Within r2SCAN on r2SCAN+rVV10 geometries, intact adsorbed SiH3(NMe2) on clean NiAl(110) surface (at a coverage of 1.08/nm²) is found to have a work function with the adsorbate of 3.73 eV.